Computed values

pristine Mo(110), surface Mo atom (bonded to 10 Mo, and to 2 C of the adsorbate; level with the adsorbate-free surface's top heavy atom) beside intact adsorbed (2,4-dimethylpentadienyl)(ethylcyclopentadienyl)ruthenium, surface coverage 0.89 nm⁻²; r2SCAN on r2SCAN+rVV10 geometries (remark: partly dissociated, with a bond stretched by over 18%); Q_Bader of Mo (ground state): 0.31 e; QTAIM charge of Mo in the presence of the core hole, including the hole's charge: -0.17 e
amorphous Al2O3 between Mo(110) electrodes with 6.2 more O per nm², Mo atom (bonded to 1 H at 1.89 Å and 8 Mo at 2.62 to 3.19 Å; bonded to the added H; in the electrode's outer plane) at H on O's site (1.0 Å outside the electrode's outer plane) in a stack; DFT-r2SCAN (remark: one small model of the interface; the stack has a lower, rebuilt form); topological (Bader) charge of Mo in the ground state: 0.18 e
added Mo atom in a-Ge2As3Se5, for q = +3, averaged over cells with only the lowest-energy site of each counted; DFT-r2SCAN (remark: a learned potential made the glass; the guest binds to a flaw of the glass in some cells); Mo Bader charge: 1.08 e; spin moment of the whole cell (N↑ − N↓): 2 Bohr magnetons
2H-MoS2 (P63/mmc), Cl on S's site next to Ta on Mo's site, 2H polytype, at the measured lattice, charge 0, atom: Mo with 5 S at 2.39 to 2.41 Å and 1 Cl at 2.47 Å, 2.5 Å from the defect; DFT-r2SCAN; QTAIM atomic charge of Mo in the ground state: 1.21 e; change in Mo Bader charge relative to the perfect crystal: -0.03 e
added Mo atom in a-Ta3N5, for q = +5, averaged over cells with only the lowest-energy site of each counted; DFT-r2SCAN (remark: a learned potential made the glass); Mo Bader charge: 2.19 e; spin moment of the whole cell (N↑ − N↓): 1 Bohr magnetons
Mo(110)/m-HfO2(010)/Mo(110) (+5.6 O/nm²), Mo atom (bonded to 1 O at 2.03 Å, 8 Mo at 2.51 to 3.23 Å and 1 Y at 3.56 Å; bonded to the added Y; in the electrode's outer plane) at Y on Hf's site (3.0 Å into the monoclinic HfO2(010) from the electrode's outer plane) in a stack; DFT-r2SCAN (remark: one small model of the interface; atoms move off their sites); topological (Bader) charge of Mo in the ground state: 0.23 e
OsAl (No. 221), Mo at the Al position (Mo(Al)); DFT-r2SCAN; net Bader charge of molybdenum: 1.07 e; Mo magnetic moment: 0 Bohr magnetons; trace of the relaxation volume tensor: 3.6 Å³; shortest Mo-Os interatomic distance: 2.61 Å; shortest Mo-Al interatomic distance: 3.01 Å
aminated m-HfO2(001) with 3.8 bridging NH2/nm² and 3.8 bridging OH/nm², Mo atom (in F5Mo; bonded to 5 F, and to O of the surface) of reacted MoF6 (split into F5Mo (on O) and F (on Hf)), surface coverage 0.95 nm⁻²; r2SCAN on r2SCAN+rVV10 geometries (remark: the surface is metastable, as it has a lower form; other products may be lower); Q_Bader of Mo (ground state): 3.09 e